Simulation summary

Crystal & Case & Method & Remark & Result \\
\hline
Mg in place of Ga at the 180° domain wall on (11-20) in wurtzite GaN & the armchair inversion boundary, charge -1, one defect per 114 Å² of wall & r²SCAN on r²SCAN+rVV10 geometries & not checked against measurements; uncorrected for its images' field, which can attract the wall & E_bind (defect–wall, positive when attractive) 0.030 eV; abs(ΔE) between the two domains 0.000 eV \\
amorphous multicomponent oxide with In, Ga and Zn cations in a mole ratio of 1:4:1 & O atom (neighbours Ga at 1.91 Å (which has 4 O), Ga at 1.92 Å (5 O), Ga at 2.02 Å (5 O), Zn at 2.04 Å (3 O); 2.34 Å from the defect) at an O vacancy holding two H (charge 0; as two H on metals; the missing O was bonded to 1 In, 1 Ga and 2 Zn; nearest metals Zn at 1.9 Å, Zn at 2.0 Å, In at 2.2 Å, Ga at 2.3 Å and Ga at 3.6 Å) & HSE06 on r²SCAN geometries & such values missed their lab check; a learned potential made the glass; includes a lasting rearrangement of the glass & nuclear quadrupole coupling constant C_Q of ¹⁷O 1.20 MHz; electric field gradient asymmetry parameter 0.40 \\
single Pd_Si defect 5.1 Å beneath the Si-terminated PtSi(011) surface & axis convention b < a < c & BEEF-vdW on rescaled rev-vdW-DF2 geometries & the same calculation in rev-vdW-DF2 missed its lab check on pure metals & ΔE_sub (Pd from Pd(s), Si to Si(s)) 0.83 eV \\
gaseous TaCl4(OCH2CF3) & name: tetrachloro(2,2,2-trifluoroethoxo)tantalum & binary-encounter-Bethe (BEB) theory on G0W0 levels//ωB97X-D3(BJ) & not checked against measurements & total electron impact ionisation cross-section at 12 eV 0.167 Å²; total electron impact ionisation cross-section at 15 eV 2.47 Å²; total electron impact ionisation cross-section at 20 eV 7.93 Å²; total electron impact ionisation cross-section at 30 eV 16.3 Å²; total electron impact ionisation cross-section at 50 eV 23.7 Å²; total electron impact ionisation cross-section at 70 eV 25.7 Å² \\
indium zinc oxide (amorphous, 5 In per 1 Zn) & Zn atom (bonded to 4 O; 3.56 Å from the defect) at an O vacancy holding two H (charge 0; as two H on metals; the missing O was bonded to 2 In and 1 Zn; nearest metals Zn at 1.9 Å, In at 2.2 Å, In at 2.4 Å, Zn at 3.2 Å and In at 3.4 Å) & r2SCAN & not checked against measurements; a learned potential made the glass; the structure isn't a minimum in HSE06; with the core hole its sign may differ & Zn 1s XPS binding energy shift (initial-state approximation) referenced to the mean of all Zn sites in the defect-free film -0.24 eV; initial-state ΔBE(Zn 1s) vs. the same atom without the defect -0.08 eV \\
threefold-coordinated Ga atom with one dangling bond and three N neighbours, near the interface between SiO₂ and the polar faces of Al₀.₂₅Ga₀.₇₅N & 0.6 Å into the Al0.25Ga0.75N from interface 1, the metal face, (0001), of Al0.25Ga0.75N against SiO2, total charge 0, reaction: among the atoms of Ga-H + NH3, a step that breaks Ga-H, Ga-O and N-H and forms Al-N, Al-H, Ga-O and H-H & HISS & one path at one site in one model; a more direct path may be much lower; the H2 is bound to the site; not checked against measurements & forward reaction barrier 2.10 eV; reverse reaction barrier 0.71 eV \\
layered hexagonal (held flat) ZnO with Cd on 25% of the cation sites & clamped to the wurtzite phase's (0001) plane at 0% biaxial strain, one quasi-random Zn36Cd12O48 cell & r²SCAN+rVV10 & - & cell volume normalized per cation site 22.81 Å^3; lattice constant ratio (c/a) 1.440; σ_∥ (mean in-plane stress, tensile positive) -13.1 GPa \\
aluminum nitride (AlN) & lithium substituting for aluminum neighboring boron substituting for aluminum, charge 0, spin 1, about C1 symmetry, nucleus: Al with 4 N at 1.87 to 1.91 Å, 3.03 Å from the atom with the most spin & HSE06 & the isotropic part lacks core polarization & ²⁷Al isotropic hyperfine coupling constant -14.1 MHz; b(²⁷Al) = (A_∥ − A_iso)/2 0.56 MHz \\